DFT results

crystal & symmetry & system & functional & theoretical minimum direct band gap [eV] \\
\hline
YScSi2O7 & C2 & +2.4% biaxial strain in the (001) plane & HSE03 & 6.214 \\
ZrSnS$_{2}$Se$_{2}$ & - & 2D form & HSE03 & 0.990 \\